Simulation summary

Formula  System  Functional  Remark  Initial-state O 1s binding-energy shift (relative to its element's mean in the defect-free film) [eV]  Initial-state O 1s binding-energy shift (relative to the same atom without the defect) [eV]
amorphous InGaZnO4  O atom (bonded to 1 In, 1 Ga and 1 Zn; 2.87 Å from the defect) at an O vacancy holding one H (charge +1; as H on metal; the missing O was bonded to 1 In, 2 Ga and 1 Zn; nearest metals Zn at 2.0 Å, Ga at 2.2 Å, In at 2.3 Å, Zn at 3.3 Å and Ga at 3.4 Å)  r²SCAN  not checked against measurements; a learned potential made the glass; includes a lasting rearrangement of the glass; without the cell's charged background, about 0.2 eV higher per unit of positive charge; with the core hole its sign may differ  -0.08  0.04